First-principles data

Q: What does transition-state theory on r2SCAN+rVV10 give for the reaction AlEt3 → AlEt2* + Et* (AlEt3 = triethylaluminium) at a full inhibitor layer of aniline (bound by aniline → C6H6N* + ½ H2; 1.9 per nm²) on bare Ru(0001) (1.57 nm² cell, gas at 10 Pa) (remark: not checked against measurements; from a constrained structure, not a true saddle; with estimated vibrations)?
A: The Arrhenius activation energy for reaction from the adsorbed state (250 °C) is 0.59 eV, the log10(ν / s⁻¹) of the reaction out of the adsorbed state at 250 °C is 13.0, the log10(k/s⁻¹) from the adsorbed state at 250 °C is 7.4, the log10(k_−1/s⁻¹) for the reverse step at 250 °C is -0.2 and the log10 of the fraction of impinging molecules that react at 250 °C is 0.0.

Q: What does ωB97M-V/SMD//B3LYP-D4 give for the second transition state in the aqueous cleavage of the Si-O bond of SiF3-OSiF3 (a cluster model of SiO2) by HF2⁻ (3 further explicit waters, etchant at 1 mol/L, associative path; at this point: Si-F forms and 4 H transfers)?
A: The Wiberg bond index of the Si–O bond to the leaving group is 0.54, the net atomic charge of the silicon centre from intrinsic atomic orbitals is 1.98 e, the leaving-oxygen IAO charge is -1.03 e and the Si-F WBO (bond being formed) is 0.17.

Task: estimate the r2SCAN+rVV10 result for the etch step (*Si)2(*SiBr)SiBr + HCl(g) → (*Si)2SiBrCl + *SiHBr (HCl breaking the Si-Si dimer bond) on Si(100)-(2×1), with one Br on each dimer atom (1.18 nm² cell).
Answer: Si-Cl distance at the transition state (a bond that the reaction forms) 3.11 Å, Si-H distance at the transition state (a bond that the reaction forms) 1.73 Å, scissile Cl–H bond length in the transition structure 1.84 Å, TS bond distance of the Si–Si bond cleaved in the reaction 2.92 Å and lower limit on the imaginary-mode frequency ν_i at the saddle point 678 cm-1

Q: What does HISS give for Cu replacing Hf (Cu_Hf) in monoclinic HfO2 (spin magnetic moments of 1 and 2 μB in charge states 0 and -1, respectively, metastable in charge state 0) (remark: the same atoms are lower as another defect; may be a broken-symmetry spin state; the spin is unsure; such values missed their lab check)?
A: The vertical optical emission energy, conduction band to defect, charge 0 before capture is 4.09 eV.

Q: What does LAK on r2SCAN geometries give for an O atom (bonded to 1 Ga and 2 Zn; 3.67 Å from the defect) at interstitial H (charge +1; as a hydroxyl; nearest metals Ga at 2.5 Å, In at 2.7 Å, Ga at 2.8 Å, In at 3.1 Å and Ga at 3.2 Å) in amorphous multicomponent oxide with In, Ga and Zn cations in a mole ratio of 1:4:1 (remark: such values missed their lab check; a learned potential made the glass)?
A: The C_Q(¹⁷O) is 5.00 MHz.

Task: estimate the LAK on r2SCAN geometries result for B-doped β-Ga2O3 (C2/m, 4.17% of Ga sites substituted, 1.6×10²¹ cm⁻³) (ordered neutral dopants, site CN = 4 (O neighbors), undoped-host lattice (r2SCAN), site sym. m, w/o SOC) (remark: not checked against measurements; another form is close in energy, and other methods may prefer it).
Answer: doping-induced valence band edge shift (aligned at the host cores) 0.035 eV, Bloch character retained by the valence band edge 75 %, VBM weight on B 0.0 %, shift of the conduction band minimum on doping, referenced to the host atomic cores 0.021 eV, CBM spectral weight 97 % and B contribution to the conduction band minimum 0.7 %

Q: What does r2SCAN+rVV10 give for wurtzite Ga0.75Sc0.25N alloyed with In at 8.33% of the cation sites (no applied stress, one SQS realization with cell contents Ga32Sc12In4N48)?
A: The average Born effective charge of Ga perpendicular to the c axis is 2.70 e, the mean BEC of Ga along c is 2.80 e, the average Born effective charge of In perpendicular to the c axis is 2.75 e, the mean BEC of In along c is 2.93 e, the average Born effective charge of Sc perpendicular to the c axis is 3.01 e and the mean BEC of Sc along c is 3.30 e.

Q: What does ωB97M-V/SMD//B3LYP-D4 with no outer waters give for the aqueous conversion of [Ni(C2O4)2(H2O)2]²⁻ (octahedral, triplet, ligand bound by 4 carboxyl O) to [Ni(C2O4)2]²⁻ (square planar, singlet, ligand bound by 4 carboxyl O) (balanced by liquid water; ligand, in any protonation state: oxalate) (remark: not checked against measurements)?
A: The standard Gibbs free energy change at 25 °C is 68.5 kJ/mol.

Task: estimate the HSE06 (partly with r2SCAN force constants) + T-matrix and Boltzmann transport result for interstitial Si in zinc-blende GaAs [F-43m] (charge +2, no free-carrier scattering, 1e20 defects/cm³) (remark: the same calculation in r2SCAN missed its lab check on dopants that give free carriers; the defect's scattering is probably a little low; from a small supercell, whose images affect the defect strongly).
Answer: LTC at 300 K with the defect modelled as massless and altering only the interatomic force constants 30.4 W/(m K)

Task: estimate the r²SCAN result for a W atom (bonded to 2 O at 2.03 to 2.17 Å and 8 W at 2.62 to 3.20 Å; 4.6 Å from the defect's centre; in the electrode's outer plane) at Cl on O's site (1.8 Å into the amorphous Al2O3 from the electrode's outer plane) in a stack of amorphous Al2O3 film with W(110) top and bottom electrodes and 6.2 × 10¹⁴ cm⁻² of extra oxygen (remark: one small model of the interface; the stack has a lower, rebuilt form; includes a wider rearrangement of the stack; atoms move off their sites).
Answer: ground-state Bader charge of W 0.57 e

Task: estimate the B2GP-PLYP-D3(BJ)//ωB97X-D3(BJ) result for gaseous NiCl (name: nickel monochloride) (remark: not checked against measurements; spin-contaminated; an electronic state is unsure; not a one-electron transition, so may not be a spectrum's first strong band).
Answer: vertical ionisation energy (VIE) 8.75 eV and electron affinity (vertical) 1.61 eV

Task: estimate the r2SCAN + T-matrix and Boltzmann transport result for B on Zr's site in monoclinic ZrO2 [P21/c] (charge -1, B relaxed off the site, like an interstitial beside a vacancy, no free-carrier scattering, 1e20 defects/cm³, averaged over directions) (remark: this method missed its lab check on dopants that give free carriers; the defect's scattering is probably a little low; the host's anharmonic force constants fit less well than usual).
Answer: suppression of the phonon thermal conductivity at 300 K 22 % and Δ(1/κ) at 300 K 27 m K/kW